{"compound": "ordered CdSiP0.5Sb0.5As", "space_group": "C2", "method": "SG4", "theoretical band gap Eg [eV]": 0.5}
{"compound": "La3YO8", "space_group": "Cm", "system": "cell parameters taken from YLu3O8", "method": "HSE06", "theoretical band gap Eg [eV]": 5.2}
{"compound": "ordered Ba0.75Ca0.25Se", "space_group": "Cmmm", "method": "LDA", "theoretical band gap Eg [eV]": 1.6}
{"compound": "Ag2BC2", "space_group": "I4/mmm", "system": "cell parameters taken from Mg2BC2", "method": "HSE06", "theoretical band gap Eg [eV]": 0.0}
{"compound": "In2BiSbS2", "space_group": "Cm", "system": "-2% uniaxial strain along [010]", "method": "HSE06+D3(BJ)", "theoretical band gap Eg [eV]": 1.3}
{"compound": "2H-VSe2", "method": "BEEF-vdW", "remark": "doubtful: the gap is so narrow that the bands may be crossed or inverted", "theoretical band gap Eg [eV]": 0.1}
{"compound": "Hf2Zr2As", "space_group": "P-3m1", "method": "HSE06", "theoretical band gap Eg [eV]": 0.0}
{"compound": "RbNa2TaSe4", "space_group": "I-42m", "method": "HSE06", "theoretical band gap Eg [eV]": 2.9}
{"compound": "In5Ga2P5As2", "space_group": "R3m", "method": "DD-RSH-CAM", "theoretical band gap Eg [eV]": 0.9}
{"compound": "hcp Pb", "space_group": "P63/mmc", "system": "initial space group C2/m", "method": "r²SCAN", "theoretical band gap Eg [eV]": 0.0, "expt.": "Pb (phase not stated): band gap = 0 eV (a metal, no gap)"}
{"compound": "HfPdAgAl", "space_group": "F-43m", "system": "at 5 GPa", "method": "HSE06", "theoretical band gap Eg [eV]": 0.0}
{"compound": "Ga2Si2O7", "space_group": "C2/m", "method": "r²SCAN", "theoretical band gap Eg [eV]": 4.5}
{"compound": "BaPdZnAs2", "space_group": "I-4m2", "method": "rSCAN", "theoretical band gap Eg [eV]": 0.0}
{"compound": "ZnSnTeO6", "space_group": "P312", "method": "HSE06", "theoretical band gap Eg [eV]": 3.2}
{"compound": "RbClF", "space_group": "I4/mmm", "system": "cell parameters taken from CsClF", "method": "DD-r2SCANH", "theoretical band gap Eg [eV]": 7.2}
{"compound": "Rh2Ni2Mg3In", "space_group": "Fmmm", "system": "-1.5% biaxial strain in the (100) plane", "method": "r2SCAN+rVV10", "theoretical band gap Eg [eV]": 0.0}